An In atom (with a share of the trapped electrons; neighbours O at 2.10, 2.13 and 2.25 Å; nearest metal In at 3.03 Å; 3.24 Å from the defect) at an O vacancy holding one H (charge -1; as H on metal; the missing O was bonded to 2 Ga and 2 Zn; nearest metals Ga at 1.8 Å, Zn at 2.5 Å, Ga at 2.9 Å, In at 3.3 Å and Zn at 3.5 Å) in low-density amorphous InGaZnO₄ (5.24 g/cm³) was studied in r2SCAN (remark: such values missed their lab check, which had only other elements; a learned potential made the glass; it may ionize in a larger cell; metals trap two of the electrons, and in HSE06 such forms are almost never as stable as charge +1; includes a lasting rearrangement of the glass), where its C_Q(¹¹⁵In) equals 267 MHz and its quadrupolar asymmetry parameter ηQ equals 0.81.